DFT results

Q: What does ωB97M-V//ωB97X-D3(BJ) give for the gas-phase dissociative electron attachment e⁻ + Mg(OH)(OtBu) → Mg(OtBu)⁻ + OH (remark: not checked against measurements)?
A: The thermochemical threshold at 0 K is 3.36 eV.

Task: estimate the a mean-field microkinetic model on rev-vdW-DF2 (worse than guessing on published processes) result for thermal ALD of MoSi2 on Si-terminated tetragonal MoSi2(112) from Mo(N(CH3)2)4, then SiCl4, then H2 (doses: 10 Pa for 2 s then 100 Pa for 10 s then 100 Pa for 10 s, with 5 s purges) (remark: this model missed its lab check; growth from the precursor alone may be false; the model has no sink for the precursor's carbon, so any that stays limits growth; unlimited, CVD-like growth from an endless supply of gas, off the film's composition, with solid Mo2C favoured).
Answer: net Mo loading per cycle at T = 200 °C 2.2 atoms/nm², net Si loading per cycle at T = 200 °C 0.00 atoms/nm², net Mo loading per cycle at T = 300 °C 150 atoms/nm², net Si loading per cycle at T = 300 °C 0.0093 atoms/nm², net Mo loading per cycle at T = 400 °C 2900 atoms/nm² and net Si loading per cycle at T = 400 °C 0.18 atoms/nm²